DFT results

A free-standing 0.73 nm thick (110) film of cubic Ag (space group Fm-3m) (5-layer slab at 300 K, current in the [001] direction) was studied in RPBE on rescaled r2SCAN geometries (remark: not checked against measurements), where its ballistic conductance per width G/W at -0.2 eV relative to the Fermi level equals 6.82 G₀/nm, its ballistic conductance per width G/W at -0.1 eV relative to the Fermi level equals 7.03 G₀/nm, its ballistic conductance per width G/W at +0.1 eV relative to the Fermi level equals 7.37 G₀/nm and its ballistic conductance per width G/W at +0.2 eV relative to the Fermi level equals 7.51 G₀/nm.

Within RPBE on rescaled r2SCAN geometries, a free-standing 0.74 nm thick (100) film of cubic Rh-Al compound RhAl (space group Pm-3m) (5 atomic planes, both outermost planes Al, [011] transport at 300 K) (remark: not checked against measurements; functionals differ widely on its moments) is found to have a ballistic Landauer conductance per width of 6.48 G₀/nm, a ballistic electrical conductance divided by cross-section area of 0.665 ×10¹⁵ S/m², a ratio of ballistic conductance per cross-sectional area to that of the bulk of 1.59, a conductivity normalised by its bulk value at the same constant τ of 0.891 and a max(G<sub>up</sub>, G<sub>down</sub>)/G<sub>total</sub> in the ballistic limit of 50 %.